How well do first-principles methods describe hexagonal BaCl2?

Lattice constant c. Calculations give 4.62 Å with PBE+D3(BJ), 4.697 Å with PBE, 4.658 Å with r²SCAN and 4.582 Å with PBEsol. In the lab it is 4.675 Å (hexagonal).

Lattice constant a. Calculations give 7.978 Å with PBEsol, 8.14 Å with PBE, 8.105 Å with r²SCAN and 8.048 Å with PBE+D3(BJ). In the lab it is 8.113 Å (hexagonal).